First-principles data

Crystal, System, Theory, Remark, Result
amorphous indium zinc oxide with an atomic In:Zn ratio of 2:1, "In atom (bonded to 6 O; 3.74 Å from the defect) at an O vacancy (charge +2; the missing O was bonded to 3 In and 1 Zn; nearest metals Zn at 2.0 Å, In at 2.4 Å, In at 2.5 Å, In at 2.6 Å and In at 3.3 Å)", DFT (r2SCAN), "such values missed their lab check, which had only other elements; a learned potential made the glass", quadrupole coupling C_Q of ¹¹⁵In -109 MHz; field-gradient asymmetry η 0.72
In₂O₃ (amorphous), "In atom (neighbours O at 2.10, 2.14, 2.18, 2.27, 2.32 and 2.39 Å; nearest metal In at 3.15 Å; 2.4 Å from the defect) at interstitial H (charge +1; as a hydroxyl; nearest metals In at 2.4 Å, In at 2.7 Å, In at 2.8 Å, In at 2.9 Å and In at 3.7 Å)", LAK on r2SCAN geometries, "such values missed their lab check, which had only other elements; a learned potential made the glass", quadrupole coupling C_Q of ¹¹⁵In -211 MHz; field-gradient asymmetry η 0.41
amorphous indium gallium oxide with an atomic In:Ga ratio of 3:1, "In atom (bonded to 5 O and 1 H; to 6 O without the defect; 2.36 Å from the defect) (the lower in coupling of 2 such) at an O vacancy holding two H (charge +2; as one H on metal and a hydroxyl; the missing O was bonded to 2 In and 2 Ga; nearest metals Ga at 1.8 Å, In at 2.4 Å, Ga at 2.4 Å, In at 2.4 Å and Ga at 3.4 Å)", DFT (r2SCAN), "such values missed their lab check, which had only other elements; a learned potential made the glass", quadrupole coupling C_Q of ¹¹⁵In -276 MHz; field-gradient asymmetry η 0.55
amorphous indium zinc oxide with an atomic In:Zn ratio of 1:2, "In atom (bonded to 5 O; 2.12 Å from the defect) at an O vacancy (charge +2; the missing O was bonded to 2 In and 1 Zn; nearest metals In at 2.1 Å, Zn at 2.2 Å, In at 2.3 Å, Zn at 2.6 Å and Zn at 3.2 Å)", HSE06 on r2SCAN geometries, "such values missed their lab check, which had only other elements; a learned potential made the glass; the sign means little, as η is near 1", quadrupole coupling C_Q of ¹¹⁵In 270 MHz
amorphous In-Zn oxide (In:Zn = 1:3), "In atom (bonded to 6 O; to 5 O without the defect; 2.43 Å from the defect) at an O vacancy (charge +2; the missing O was bonded to 2 In and 1 Zn; nearest metals In at 2.4 Å, In at 2.4 Å, Zn at 2.7 Å, Zn at 3.0 Å and Zn at 3.4 Å)", HSE06 on r2SCAN geometries, "such values missed their lab check, which had only other elements; a learned potential made the glass", quadrupole coupling C_Q of ¹¹⁵In 228 MHz
amorphous indium zinc oxide with an atomic In:Zn ratio of 5:1, "In atom (bonded to 5 O; 3.69 Å from the defect) at an O vacancy holding one H (charge +1; as H on metal; the missing O was bonded to 3 In; nearest metals In at 1.9 Å, In at 2.0 Å, In at 2.1 Å, In at 3.6 Å and In at 3.7 Å)", HSE06 on r2SCAN geometries, "such values missed their lab check, which had only other elements; a learned potential made the glass", quadrupole coupling C_Q of ¹¹⁵In 247 MHz
"amorphous mixed oxide of indium, gallium and zinc in the atomic proportions 3:1:1", "In atom (bonded to 6 O; 2.88 Å from the defect) at an O vacancy holding two H (charge 0; as two H on metals; the missing O was bonded to 4 In; nearest metals In at 2.1 Å, In at 2.2 Å, In at 2.4 Å, In at 2.6 Å and In at 3.8 Å)", LAK on r2SCAN geometries, "such values missed their lab check, which had only other elements; a learned potential made the glass; the structure isn't a minimum in HSE06", quadrupole coupling C_Q of ¹¹⁵In 227 MHz
"amorphous mixed oxide of indium, gallium and zinc in the atomic proportions 3:2:1", "In atom (bonded to 5 O at 2.08 to 2.18 Å), defect-free quenched configuration #6", LAK on r2SCAN geometries, "such values missed their lab check, which had only other elements; a learned potential made the glass", quadrupole coupling C_Q of ¹¹⁵In -93 MHz
"amorphous mixed oxide of indium, gallium and zinc in the atomic proportions 4:1:1", "In atom (bonded to 5 O; 3.91 Å from the defect) at an O vacancy holding two H (charge 0; as two H on metals; the missing O was bonded to 3 In and 1 Zn; nearest metals In at 2.2 Å, Zn at 2.2 Å, In at 2.3 Å, In at 2.5 Å and Ga at 3.2 Å)", LAK on r2SCAN geometries, "such values missed their lab check, which had only other elements; a learned potential made the glass", quadrupole coupling C_Q of ¹¹⁵In 165 MHz
amorphous In-Ga-Zn oxide (In:Ga:Zn = 10:1:1), "In atom (bonded to 6 O; 3.89 Å from the defect) at interstitial H (charge -1; as H on metal; nearest metals In at 1.9 Å, In at 2.0 Å, Zn at 2.5 Å, In at 3.0 Å and In at 3.6 Å)", HSE06 on r2SCAN geometries, "such values missed their lab check, which had only other elements; a learned potential made the glass; usually not the lowest form at this charge; the sign means little, as η is near 1", quadrupole coupling C_Q of ¹¹⁵In -180 MHz
"amorphous mixed oxide of indium, gallium and zinc in the atomic proportions 5:1:6", "In atom (bonded to 5 O and 1 H; to 6 O without the defect; 2.08 Å from the defect) at an O vacancy with one H 2.5 Å away (charge -1; as H on metal; the missing O was bonded to 3 In; the metals nearest to the vacant site are In at 1.9 Å, In at 2.2 Å, In at 2.4 Å, In at 2.5 Å and Ga at 3.6 Å)", LAK on r2SCAN geometries, "such values missed their lab check, which had only other elements; a learned potential made the glass; it may ionize in a larger cell; metals trap two of the electrons, and in HSE06 such forms are almost never as stable as charge +1; includes a lasting rearrangement of the glass", quadrupole coupling C_Q of ¹¹⁵In 241 MHz
amorphous In-Ga oxide (In:Ga = 2:1), "In atom (bonded to 6 O; 3.21 Å from the defect) at an O vacancy holding one H (charge -1; as H on metal; the missing O was bonded to 1 In and 2 Ga; nearest metals Ga at 1.7 Å, Ga at 1.9 Å, In at 1.9 Å, In at 3.2 Å and In at 3.3 Å)", HSE06 on r2SCAN geometries, "such values missed their lab check, which had only other elements; a learned potential made the glass; it may ionize in a larger cell; metals trap two of the electrons, and in HSE06 such forms are almost never as stable as charge +1", quadrupole coupling C_Q of ¹¹⁵In -205 MHz